First-principles data

With rev-vdW-DF2, we obtain for conversion of surface-bound Mo((CH₃)₃CN)2Cl₂ into Mo(CH₃C(CH₂)(CH₃)N)((CH₃)₃CN)Cl₂* and an adsorbed H atom on a (110) molybdenum surface with 14.3 coadsorbed Al atoms per nm² (periodic surface cell of 1.75 square nanometres) (remark: this method missed its lab check on clean surfaces' barriers) an energy of the activated complex relative to the reactant in the gas phase of -1.61 eV.

With rev-vdW-DF2, we obtain for the reaction CH3CH(CH3)OH* → CH3C(CH3)OH* + H* on Rh(111) precovered with 1.9 (MeCp) per nm² (1.57 nm² cell) (remark: this method missed its lab check on clean surfaces' barriers; any barrier to entering the layer is left out) an energy of the activated complex relative to the reactant in the gas phase of 0.09 eV.

Calculations on the reaction Ru(chd)(CO)3* → Ru(cyclo[CH2CHCHCHCHCH])(CO)3* + H* on Ru(10-15) precovered with 11.8 H per nm² (1.69 nm² cell, chd: 1,3-cyclohexadiene) with RPBE//rev-vdW-DF2 yield an energy of the activated complex relative to the reactant in the gas phase of 1.61 eV.